[DFT (PBE)] SnGe2 in C2/m: ΔH_f = 0.03 eV per atom
[DFT (PBE)] C2TaTi in R-3m: lattice parameter along the a axis = 3.122 Å, cell parameter along the c axis = 15.24 Å, D_calc = 9.795 g/cm^3, average distance from each atom to its closest neighbor = 2.199 Å, minimum atomic pair distance r_min = 2.194 Å
[MACE-MPA-0 (machine-learned potential)] S3SnSr in Pnma: V/N = 23.4 A^3/atom
[PET-MAD-S 1.6 (machine-learned potential)] CdSnTe2 in R-3m, neutral cadmium vacancy defect (v_Cd), 28-atom cell, from the pure elements: defect formation energy = 0.74 eV